Simulation summary

According to HSE06, SrCaTiPtO6 in #82 has a density of 6.658 g/cm3, a mean nearest-neighbour (NN) spacing of 2.054 angstrom, a lattice constant a of 5.447 angstrom, a unit-cell edge length c of 7.846 angstrom, a mean bond length at the Sr site for 12-fold coordination of 2.753 angstrom and a mean bond length at the Ca site for 12-fold coordination of 2.747 angstrom.
According to r2SCAN, LuSc3GaN5 in #160 has a density of 6.573 g/cm3, a mean nearest-neighbour (NN) spacing of 2.234 angstrom, a lattice constant a of 3.193 angstrom, a unit-cell edge length c of 38.59 angstrom and an average nearest-neighbor distance at the 6-coordinate Lu site of 2.304 angstrom.
According to r2SCAN, CuPbSb in P213 has a density of 9.086 g/cm3, a mean nearest-neighbour (NN) spacing of 2.680 angstrom, a lattice constant a of 6.596 angstrom and an average nearest-neighbor distance at the 4-coordinate Pb site of 2.922 angstrom.
At the PBEsol level, InAl2P2N in #119 shows a density of 3.842 g/cm3, a mean nearest-neighbour (NN) spacing of 2.201 angstrom, a lattice constant a of 3.746 angstrom, a unit-cell edge length c of 15.08 angstrom and an average nearest-neighbor distance at the 4-coordinate N site of 2.027 angstrom.
According to HSE06, Na2CrOCl5 in #8 has a density of 2.041 g/cm3, a mean nearest-neighbour (NN) spacing of 2.239 angstrom, a lattice constant a of 6.694 angstrom, a unit-cell edge length b of 11.81 angstrom, a unit-cell edge length c of 6.536 angstrom and a cell angle beta (conventional cell) of 113.5 degrees.
At the r2SCAN level, FeNiAl2 in P4/mmm shows a density of 6.043 g/cm3, a mean nearest-neighbour (NN) spacing of 2.452 angstrom, a lattice constant a of 2.874 angstrom, a unit-cell edge length c of 5.605 angstrom and an average nearest-neighbor distance at the 14-coordinate Ni site of 2.652 angstrom.
At the r2SCAN level, stannite Ag2CdGeSe4 shows a density of 5.625 g/cm3, a mean nearest-neighbour (NN) spacing of 2.486 angstrom, a lattice constant a of 5.892 angstrom, a unit-cell edge length c of 12.19 angstrom and a mean bond length at the Se site for 4-fold coordination of 2.586 angstrom.
According to PBEsol, BeInAlTeSe3 in #1 has a density of 4.847 g/cm3, a mean nearest-neighbour (NN) spacing of 2.349 angstrom, a lattice constant a of 5.686 angstrom, a unit-cell edge length b of 5.713 angstrom, a unit-cell edge length c of 6.665 angstrom and a mean bond length at the Se site for 3-fold coordination of 2.423 angstrom.
According to PBEsol, Au2AgSn in #119 has a density of 14.04 g/cm3, a mean nearest-neighbour (NN) spacing of 2.955 angstrom, a lattice constant a of 4.179 angstrom, a unit-cell edge length c of 8.407 angstrom and an average nearest-neighbor distance at the 12-coordinate Ag site of 2.961 angstrom.
At the HSE06 level, ordered Rb0.6Na0.4I in #71 shows a density of 3.655 g/cm3, a mean nearest-neighbour (NN) spacing of 3.408 angstrom, a lattice constant a of 4.614 angstrom, a unit-cell edge length b of 6.366 angstrom, a unit-cell edge length c of 28.99 angstrom and a mean bond length at the Na site for 5-fold coordination of 3.150 angstrom.
At the r2SCAN level, CaCu2O4 in #88 shows a density of 5.023 g/cm3, a mean nearest-neighbour (NN) spacing of 1.912 angstrom, a lattice constant a of 5.705 angstrom, a unit-cell edge length c of 9.392 angstrom and an average nearest-neighbor distance at the 8-coordinate Ca site of 2.439 angstrom.
According to r2SCAN, Ta2NbN3 in #190 has a density of 12.06 g/cm3, a mean nearest-neighbour (NN) spacing of 2.079 angstrom, a lattice constant a of 5.209 angstrom, a unit-cell edge length c of 5.824 angstrom, a mean bond length at the Ta site for 3-fold coordination of 2.102 angstrom and a mean bond length at the Nb site for 3-fold coordination of 2.169 angstrom.
At the HSE06 level, CsNa2Bi in #225 shows a density of 4.652 g/cm3, a mean nearest-neighbour (NN) spacing of 3.556 angstrom, a lattice constant a of 8.212 angstrom and an average nearest-neighbor distance at the 8-coordinate Bi site of 3.556 angstrom.
According to r2SCAN, Al2Te2S in #1 has a density of 3.969 g/cm3, a mean nearest-neighbour (NN) spacing of 2.438 angstrom, a lattice constant a of 6.865 angstrom, a unit-cell edge length b of 7.026 angstrom, a unit-cell edge length c of 7.064 angstrom and a mean bond length at the Te site for 2-fold coordination of 2.594 angstrom.
According to r2SCAN, W6PtAg in #200 has a density of 18.46 g/cm3, a mean nearest-neighbour (NN) spacing of 2.572 angstrom, a lattice constant a of 5.020 angstrom and an average nearest-neighbor distance at the 14-coordinate W site of 2.917 angstrom.
At the HSE06+D3 level, ordered Al0.75Ga0.25SF in #156 shows a density of 2.505 g/cm3, a mean nearest-neighbour (NN) spacing of 1.879 angstrom, a lattice constant a of 7.246 angstrom, a unit-cell edge length c of 5.175 angstrom, an average Ga nearest-neighbor distance of 1.763 angstrom and an average Al nearest-neighbor distance of 1.651 angstrom.
Experiment gives HGaO2 (orthorhombic, Pnma) a density of 5.2 g/cm³. According to r2SCAN+rVV10, HGaO2 in #36 has a density of 4.888 g/cm3, a mean nearest-neighbour (NN) spacing of 1.480 angstrom, a lattice constant a of 2.977 angstrom, a unit-cell edge length b of 12.15 angstrom, a unit-cell edge length c of 3.859 angstrom and an average nearest-neighbor distance at the 6-coordinate Ga site of 1.985 angstrom.
At the r2SCAN level, ScRhNiCd in #216 shows a density of 8.457 g/cm3, a mean nearest-neighbour (NN) spacing of 2.730 angstrom, a lattice constant a of 6.304 angstrom and an average nearest-neighbor distance at the 8-coordinate Cd site of 2.730 angstrom.
According to PBEsol, NbVN2 in #25 (superlattice with 2/2 periodicity) has a density of 7.472 g/cm3, a mean nearest-neighbour (NN) spacing of 2.115 angstrom, a lattice constant a of 2.748 angstrom, a unit-cell edge length b of 2.839 angstrom, a unit-cell edge length c of 9.792 angstrom and a mean bond length at the Nb site for 6-fold coordination of 2.170 angstrom.
Measurements on unstrained MgSe (rock salt, Fm-3m) find a density of 4.21 g/cm³. At the r2SCAN level, rock-salt magnesium selenide in #225 (under uniaxial strain of +1.2% in the [001] direction) shows a density of 4.159 g/cm3, a mean nearest-neighbour (NN) spacing of 2.729 angstrom, a minimum distance from Se to its nearest neighbors of 2.729 angstrom, a longest Se bond length in the first coordination shell of 2.769 angstrom and a strain averaged over the two transverse directions of -0.267 %.
According to r2SCAN, ordered Cd0.25Hg0.25Zn0.5Se in #38 has a density of 6.117 g/cm3, a mean nearest-neighbour (NN) spacing of 2.516 angstrom, a lattice constant a of 4.155 angstrom, a unit-cell edge length b of 8.300 angstrom, a unit-cell edge length c of 11.96 angstrom and an average nearest-neighbor distance at the 4-coordinate Se site of 2.561 angstrom.
At the r2SCAN level, Nb2Ni3 in Immm shows a density of 9.007 g/cm3, a mean nearest-neighbour (NN) spacing of 2.571 angstrom, a lattice constant a of 2.673 angstrom, a unit-cell edge length b of 3.668 angstrom, a unit-cell edge length c of 13.61 angstrom and an average nearest-neighbor distance at the 12-coordinate Ni site of 2.654 angstrom.
At the PBEsol level, Cd2SnS2Se in P3m1 shows a density of 6.190 g/cm3, a mean nearest-neighbour (NN) spacing of 2.756 angstrom, a lattice constant a of 3.950 angstrom, a unit-cell edge length c of 9.663 angstrom and an average nearest-neighbor distance at the 6-coordinate Cd site of 2.750 angstrom.
At the r2SCAN level, Mo3Cu in #223 shows a density of 10.00 g/cm3, a mean nearest-neighbour (NN) spacing of 2.515 angstrom, a lattice constant a of 4.886 angstrom and an average nearest-neighbor distance at the 12-coordinate Cu site of 2.732 angstrom.